Simulation summary

At the harmonic transition-state theory on optB88-vdW//rev-vdW-DF2 level, the reaction Ir(EtCp)(cod)* → Ir(cyclo[CCH2CH2CHCHCH2CH2CH])(EtCp)* + H* on Ir(211) precovered with 5.5 H per nm² (1.82 nm² cell, cod: 1,5-cyclooctadiene) (remark: the same calculation in rev-vdW-DF2 missed its lab check on clean surfaces' barriers; an adsorbate's ring lies on the surface, and has nearly left its metal; the barrier may be far too high, as the path may not begin at the reactant's lowest pose; may be too fast, as any rise to the separated fragments isn't counted) shows a lg(k$_{fwd}$/s⁻¹) at 200 °C of 6.1, a lg(k$_{fwd}$/s⁻¹) at 300 °C of 7.4 and a lg(k$_{fwd}$/s⁻¹) at 400 °C of 8.3.

At the harmonic transition-state theory on r2SCAN+rVV10//rev-vdW-DF2 level, the reaction RuCp2* → Ru(Cp)* + (Cp)* on Ru(10-15) precovered with 1.8 (Cp) per nm² (1.69 nm² cell) (remark: the same calculation in rev-vdW-DF2 missed its lab check on clean surfaces' barriers; an adsorbate's ring lies on the surface, and has nearly left its metal; may be too fast, as any rise to the separated fragments isn't counted) shows a lg(k$_{fwd}$/s⁻¹) at 200 °C of 11.1, a lg(k$_{fwd}$/s⁻¹) at 300 °C of 11.5 and a lg(k$_{fwd}$/s⁻¹) at 400 °C of 11.8.